crystal & system & functional & remark & result \\
\hline
clean (110) surface of tungsten & reaction HfCp(OMe)3 → Hf(C5H5)(OMe)2* + OMe* (HfCp(OMe)3 = (cyclopentadienyl)trimethoxohafnium) at a full inhibitor layer of acetic acid (bound by AcOH → C2H3O2* + ½ H2; 7.4 per nm²), less one molecule per cell,, 1.48 nm² supercell, gas pressure 10 Pa & transition-state theory on optB88-vdW//r²SCAN+rVV10 & not checked against measurements; from a constrained structure, not a true saddle; the inhibitors move aside, over an unknown barrier; with estimated vibrations & log10(k/s⁻¹) from the adsorbed state at 250 °C -27.8 \\
amorphous SiO$_{2}$ surface with an OH density of 4.1 nm⁻² & bis(ethylcyclopentadienyl)ruthenium adsorbed on a full inhibitor layer of phenylphosphonic acid (bound by PhPO3H2 + OH* → PC6H6O3* + H2O; 3.4 per nm²), less one molecule per cell,, 1.45 nm² supercell & transition-state theory on optB88-vdW//r²SCAN+rVV10 & not checked against measurements; one patch of a glass that a learned potential made; the slab has a lower form; with estimated vibrations & Arrhenius activation energy of molecular desorption at 250 °C 0.92 eV; log10 k$_{des}$ (k$_{des}$ in s⁻¹) for desorption of the intact molecule at 150 °C 7.2; log10 k$_{des}$ (k$_{des}$ in s⁻¹) for desorption of the intact molecule at 250 °C 9.3; log10 k$_{des}$ (k$_{des}$ in s⁻¹) for desorption of the intact molecule at 350 °C 10.8 \\
clean (100) surface of TiN & reaction Ru(tmm)(CO)3 → Ru(tmm)(CO)2* + CO* (Ru(tmm)(CO)3 = tricarbonyl(trimethylenemethane)ruthenium) at a full inhibitor layer of 1-octanethiol (bound by OctSH → C8H17S* + ½ H2; 5.6 per nm²), less one molecule per cell,, 1.78 nm² supercell & rev-vdW-DF2//r²SCAN+rVV10 & not checked against measurements; a higher saddle may lie on the way; from a constrained structure, not a true saddle; its electronic state is in doubt; the reference layer relaxed to a lower form & activation energy E$_{a}$ referenced to the adsorbed state 2.81 eV \\
amorphous HfO$_{2}$ surface with an OH density of 6.7 nm⁻² & reaction [C6H4N3]* + Hf(NMe2)4 → NMe2* + [C6H4N3]Hf(NMe2)3* (Hf(NMe2)4 = tetrakis(dimethylamido)hafnium) at a full inhibitor layer of benzotriazole (bound by benzotriazole + OH* → C6H4N3* + H2O; 4.2 per nm²), less one molecule per cell,, 1.19 nm² supercell, gas pressure 10 Pa & transition-state theory on r²SCAN+rVV10 & not checked against measurements; from a constrained structure, not a true saddle; in the adsorbed product the ligand only bridges to the surface; one patch of a glass that a learned potential made; the product can fall back, so it assumes a further step that takes 1 s; the top is only an upper limit; the top may be a constrained point on the way into the layer; the top of the way in, as none of the reaction's own was located; with estimated vibrations & log10(r$_{net}$ / s⁻¹) per site at 150 °C, competing reactions neglected -10.8; log10(r$_{net}$ / s⁻¹) per site at 250 °C, competing reactions neglected -11.8; log10(r$_{net}$ / s⁻¹) per site at 350 °C, competing reactions neglected -13.3 \\
clean (100) surface of copper & bis(ethylcyclopentadienyl)ruthenium adsorbed on a full inhibitor layer of (dimethylamino)trimethylsilane (bound by SiMe3(NMe2) → SiC5H14N* + ½ H2; 2.0 per nm²), less one molecule per cell,, 1.01 nm² supercell & transition-state theory on r²SCAN+rVV10 & not checked against measurements; crowded by its periodic images; with estimated vibrations & Arrhenius activation energy of molecular desorption at 250 °C 1.02 eV; log₁₀ of the Arrhenius prefactor for desorption of the intact molecule, in s⁻¹, at 250 °C 18.2; log10 k$_{des}$ (k$_{des}$ in s⁻¹) for desorption of the intact molecule at 150 °C 6.1; log10 k$_{des}$ (k$_{des}$ in s⁻¹) for desorption of the intact molecule at 250 °C 8.4; log10 k$_{des}$ (k$_{des}$ in s⁻¹) for desorption of the intact molecule at 350 °C 10.0 \\
clean (0001) surface of ruthenium & bis(ethylcyclopentadienyl)ruthenium adsorbed on a full inhibitor layer of acetone (bound by acetone → C3H5O* + ½ H2; 4.4 per nm²), less one molecule per cell,, 1.57 nm² supercell, gas pressure 10 Pa & transition-state theory on r²SCAN+rVV10 & not checked against measurements; with estimated vibrations & log10 of the equilibrium fractional coverage by the intact molecule at 250 °C, ignoring reactions -5.0 \\